Compound & Symmetry & Theory & Result \\
\hline
Rh-Ir compound Rh$_3$Ir & Pmma & PBE & density 14.68 g/cm³; energy above competing phases 23 meV/atom; cohesive energy 6.12 eV/atom; states at Fermi level 1.37 per eV per atom \\
CsRb2BN2 & P42/mnm & r2SCAN+rVV10 & density 4.15 g/cm³; energy above competing phases 28 meV/atom; cohesive energy 3.59 eV/atom \\